First-principles data

N on O's site next to Zr on Hf's site in monoclinic HfO2 in P21/c (charge 0, spin 1/2, on the O site with 3 Hf at a mean 2.08 Å, about C1 symmetry, nucleus: Zr with 6 O at 2.04 to 2.25 Å and 1 N at 2.19 Å, part of the defect, 2.19 Å from the atom with the most spin) was studied in DD-PBE0 on HSE06 geometries (remark: this charge is never the stable one; the isotropic part is numerically unsure by about 3 MHz; the isotropic part lacks core polarization), where its ⁹¹Zr Fermi contact term A_iso equals 11.2 MHz.